Simulation summary

| compound | symmetry | case | method | solution energy of Os relative to its pure element [eV] | solution enthalpy ΔH_sol of Os at the solid solubility limit [eV] | ΔV_rel(Os) [Å3] |
|---|---|---|---|---|---|---|
| Sc₃Hf₅N₈ | R3̄m, #166 | osmium dissolved at low concentration | r2SCAN | 3.31 | 3.31 | -3.9 |
| W2N | P63/mmc | dilute Os solute | r2SCAN | 0.43 | 0.49 | -0.7 |
| Ta₄Nb₂C₅ | C2/m, #12 | osmium dissolved at low concentration | r2SCAN | 2.52 | 2.52 | -2.5 |
| hexagonal TaB₂ | - | osmium dissolved at low concentration | r2SCAN | 1.87 | 1.99 | 1.7 |
| Ta3AlC | Cmcm | dilute Os solute | r2SCAN | 0.18 | 1.82 | 1.0 |
| ZrMoN | P4/nmm | dilute Os solute | r2SCAN | -0.36 | -0.29 | -3.0 |
| YZrN₂ | R3̄m, #166 | osmium dissolved at low concentration | PBEsol | 2.90 | 2.90 | -5.7 |
| YHf3N4 | P63/mmc | dilute Os solute | r2SCAN | 3.04 | 3.04 | -2.8 |
| Zr₆Ga₂C | P2₁/c, #14 | osmium dissolved at low concentration | r2SCAN | -1.00 | 0.25 | 0.0 |